Compound	Space group	System	Method	Remark	Result
In-Ga-O in the amorphous phase (In:Ga at. ratio 1:2)	-	O atom (bonded to 3 Ga; 3.05 Å from the defect) at interstitial H (charge -1; as a hydroxyl; nearest metals Ga at 2.4 Å, Ga at 2.4 Å, Ga at 2.5 Å, In at 2.6 Å and Ga at 3.1 Å)	HSE06 on r2SCAN geometries	such values missed their lab check; a learned potential made the glass; metals trap two of the electrons, and in HSE06 such forms are almost never as stable as charge +1; includes a lasting rearrangement of the glass	quadrupole coupling C_Q of ¹⁷O 6.17 MHz
4H-SiC	P63mc	Mo on Si's site, 4H polytype, charge +1, spin 1/2, on the quasi-cubic site of Si, about Cs symmetry, nucleus: C with 3 Si at 1.88 to 1.92 Å and 1 Mo at 1.97 Å, 1.97 Å from the atom with the most spin	PBEsol on HSE06 geometries	a mean over unlike nuclei or directions	isotropic ¹³C hyperfine coupling a -10.3 MHz; axial ¹³C hyperfine coupling b (A∥ = a + 2b) 1.22 MHz; net spin on the atom (in its Voronoi cell) 0.019 electrons